According to r2SCAN+rVV10, tetragonal (P42/nmc) Hf0.5Zr0.5O2 with Sb on 18.8% of the cation sites and compensating vacancies on 4.69% of the O sites (stress-free, one quasi-random Hf13Zr13Sb6O61 cell) (remark: the tetragonal cell is distorted, and is tetragonal only on average) has a mean Bader net atomic charge on antimony of 2.02 e, a mean Bader net atomic charge on hafnium of 2.73 e, a mean Bader net atomic charge on zirconium of 2.69 e and a mean Bader net atomic charge on oxygen of -1.35 e.
At the r2SCAN-D4//ωB97X-D3(BJ) level, gaseous Ni(NH2)2 (name: diamidonickel) (remark: not checked against measurements; a structure keeps a stray imaginary mode) shows an adiabatic electron affinity (AEA) of 1.12 eV and an anion VDE of 1.11 eV.
At the r2SCAN+rVV10//rev-vdW-DF2 level, the surface reaction CH₃NCH_ads → CH₃N_ads + CH_ads at the Al/Ni-terminated (110) surface of NiAl (remark: not checked against measurements) shows a ΔE_rxn (species adsorbed separately) of -0.17 eV.
According to optB88-vdW on rev-vdW-DF2 geometries, an ordered monolayer of the amine C18H39N (R-NH2 → RNH2*, R = octadecyl) on (100) face of bare copper (5.26 molecules per nm², 2 per cell) (remark: not checked against measurements; noisy by about 0.05 eV) has a work function of the bare surface of 4.83 eV.
According to r2SCAN with HSE06 band edges, an As interstitial (Asᵢ) in anatase TiO₂ (with the pure elements as reservoirs) (remark: a lower state may be missing; an unsure finite-size correction; not checked against measurements) has an E_form (E_F at midgap) of -2.42 eV and a preferred defect charge q with the electron chemical potential at mid-gap of 5 e.
At the r2SCAN-D4//ωB97X-D3(BJ) level, the gas-phase dissociative electron attachment e⁻ + CoCl2(NHMe2) → CoCl(NHMe2)⁻ (as loosely held pieces) + Cl (remark: not checked against measurements) shows a thermodynamic energy threshold E_thr at 0 K of 3.75 eV.
According to optB88-vdW//rev-vdW-DF2, Co(0001) with adsorbed CH₂C(O)CHC(CH)O (remark: the same calculation in rev-vdW-DF2 missed its lab check) has a reaction energy to form it from the gases CH₄, H₂O and H₂ of 5.67 eV.
According to transition-state theory on rev-vdW-DF2//r2SCAN+rVV10, the reaction SiH3Me → SiH2Me* + H* (opening one of the surface's Si-Ge bonds; SiH3Me = methylsilane) on Si₀.₅Ge₀.₅(100)(2×1) at 1 ML H coverage (one H on each dimer atom) (1.22 nm² cell, gas at 10 Pa) (remark: this method missed its lab check on sticking probabilities; one random arrangement of the alloy; with estimated vibrations) has an Arrhenius activation energy referenced to the adsorbed state at 250 °C of 1.80 eV, a log10 k_fwd (k_fwd in s⁻¹, adsorbed reactant) at 250 °C of -4.4, a log10 of the backward rate constant (s⁻¹) at 250 °C of -4.7 and a log10 of the reaction probability at 250 °C of -17.9.
At the HSE06 level, C on O's site next to interstitial H in HfZrO4 (Pc) (an ordered alloy, in its lowest form at each charge) (remark: its two charges lie on unlike sites or axes; not checked against measurements) shows a (1+/1−) CTL above the VBM of 2.94 eV, a pressure dependence of the (+1/-1) level above E_V, d(E_T − E_V)/dP of 2 meV/GPa and a pressure coefficient of E_C − ε(+1/-1) of 9 meV/GPa.
According to ωB97M-V//r2SCAN+rVV10, trisilylamine adsorbed on amorphous Si3N4 with 4.3 NH2 and 4.3 NH per nm² (coverage 0.86 per nm², intact) (remark: not checked against measurements; one small patch, and a learned potential made the glass; the surface is metastable, as it has a lower form) has an E_slab+ads − E_slab − E_ads,free of -0.79 eV.
According to LDA, wurtzite AlN alloyed with Mg at 4.17% of the metal sites and O at 4.17% of the non-metal sites (stress-free, one quasi-random Al46Mg2N46O2 cell, single domain) (remark: not checked against measurements) has a C11 of 382 GPa, a C12 of 142 GPa, a C13 of 113 GPa, a C33 of 351 GPa and a C44 of 112 GPa.
At the harmonic transition-state theory on r2SCAN+rVV10//rev-vdW-DF2 level, the reaction MoH(NH3)Cp2* → MoHCp2* + NH3* on Mo/N-terminated β-Mo2N(001) (remark: the same calculation in rev-vdW-DF2 missed its lab check on barriers; the program warned about an electronic state) shows a base-10 logarithm of the per-site reverse rate constant in s⁻¹ at 300 °C and unit coverages of 3.9.